TiInO (space group #150) was studied in DFT-r2SCAN (remark: the magnetic order is undecided), where its largest atomic moment equals 1.00 μB, its magnetisation equals 0.04 T, its size of the spin polarisation at Fermi level equals 23 % and its lead of parallel spins over the best other order equals 0.0 meV per magnetic atom.
Within DFT-r2SCAN, NbTa$_{2}$O$_{8}$ (space group #2) is found to have a formation energy of -2.8 eV/atom.
SnCuO$_{3}$ (space group #4) was studied in r2SCAN+rVV10, where its largest atomic moment equals 0.60 μB, its magnetisation equals 0.00 T, its size of the spin polarisation at Fermi level equals 0.00 % and its lead of parallel spins over the best other order equals -70 meV per magnetic atom.
Within DFT-r2SCAN, Ti$_{4}$HfAs$_{3}$ (space group #62) is found to have a mean linear thermal expansion at 300 K in the full quasi-harmonic approximation by r2SCAN of 10.4 10⁻⁶/K, a share of the positive part of the expansion at 300 K that modes with a negative Grüneisen parameter cancel, by r2SCAN of 0.00 %, a lowest thermal expansion in any direction at 300 K by r2SCAN of 5.4 10⁻⁶/K and a highest thermal expansion in any direction at 300 K by r2SCAN of 17.5 10⁻⁶/K.
Within r2SCAN+U, Ni2InRuO6 (space group R3) is found to have a net magnetic moment of 0.1 μB/atom.
Within DFT-PBEsol, Pd$_{3}$CoS (space group #167) is found to have a largest atomic moment of 1.24 μB, a magnetisation of 0.28 T, a size of the spin polarisation at Fermi level of 49 % and a lead of parallel spins over the best other order of 24 meV per magnetic atom.
Within DFT-r2SCAN, Co$_{3}$VY (space group #59) is found to have a volume of 15 Å³/atom.
Within DFT-r2SCAN, V$_{2}$Ti$_{4}$Sc$_{2}$Sr$_{7}$Sb$_{2}$O$_{17}$ (space group #139) is found to have a formation energy of -3.0 eV/atom.